Within r2SCAN+rVV10//rev-vdW-DF2, the reaction Ru(C2H5)Cp(CO)2* → Ru(C2H5)Cp(CO)* + CO* on Ru(10-15) precovered with 4.1 C2H5 per nm² (1.69 nm² of surface per periodic cell) (remark: the same calculation in rev-vdW-DF2 missed its lab check on clean surfaces' barriers; it binds differently on the clean surface) is found to have an energy of the transition state less that on the clean surface, both relative to the gas of 1.45 eV. rock salt AlN with Dy on 25% of the cation sites (stress-free, one quasi-random Al36Dy12N48 cell) was studied in HSE06 on r2SCAN+rVV10 geometries (remark: the same calculation in r2SCAN+rVV10 missed its lab check), where its energy relative to the wurtzite phase equals 375.9 meV per formula unit. Within HSE06 on r2SCAN geometries, an extra Co atom in amorphous Al2SiO5 (Fermi level at mid-gap) (remark: not checked against measurements; a learned potential made the glass) is found to have a most stable charge state of 2 e. The In–B complex (In_Ga–B_Ga) in wurtzite GaN (charge +1, C1 symmetry, local vibrational mode: the 2nd highest of 9) was studied in HSE06 at r2SCAN's lattice, where its harmonic wavenumber equals 939 cm-1. grain-boundary diffusion of Mg along the Σ11 (113)[1-10] symmetric tilt boundary of fcc Ir was studied in r2SCAN meta-GGA (remark: this method missed its lab check), where its segregation energy from its most stable site in bulk Ir (negative if bound) equals -0.21 eV. The reaction Sr* + 2 F* + 2 C2H6(g) → Sr vacancy + Sr(C2H5)2(g) + 2 HF(g) at a top Sr atom (originally bonded to 7 F) on SrF2(111) surface (simulation cell with a 1.29 nm² cross-section parallel to the surface) was studied in HSE06-D3(BJ)//r2SCAN+rVV10 (remark: r2SCAN+rVV10 missed its lab check on which materials etch), where its overall reaction energy per atom removed equals 12.28 eV. Y-V co-doped m-HfO2 (P21/c), 9.38 cat% Y and 9.38 cat% V (cell and ions relaxed to zero stress, single Hf26Y3V3O64 SQS cell) was studied in DFT-LDA (remark: not checked against measurements), where its mean optical permittivity equals 5.42. Within r2SCAN with half a core hole, an O atom (neighbours Ga at 1.88 Å (which has 4 O), Ga at 1.90 Å (5 O), In at 2.10 Å (5 O)) in a-InGaZnO4 (cooling rate 3 K/ps) (defect-free quenched configuration #5, spectral broadening 1 eV, measured ZnO peak used as the energy calibration standard) (remark: such values missed their lab check; a learned potential made the glass) is found to have an onset of the O K-edge absorption (where the cross-section reaches 0.25 Mb) of 531.90 eV, a centroid of the O K-edge absorption (over 528 to 548 eV) of 539.08 eV, a peak energy of the O K-edge absorption (1st of 2 peaks) of 535.5 eV and a peak energy of the O K-edge absorption (2nd of 2 peaks) of 537.9 eV.